* YAuBi2 [P4/nmm]: r²SCAN+rVV10 lightness (L*) 85, a* -2, yellowness (b*) 3, chroma (C*ab) 3
* LaCu2InGe [P4/nmm]: DFT (r2SCAN) lightness (L*) 75, a* -1, yellowness (b*) 2, chroma (C*ab) 2
* La2PtAs [Cmcm]: r²SCAN+rVV10 lightness (L*) 71, a* 1, yellowness (b*) 1, chroma (C*ab) 2
* La3Pd3Cu2 [Cmcm]: DFT (r2SCAN) lightness (L*) 74, a* 4, yellowness (b*) 0.00, chroma (C*ab) 4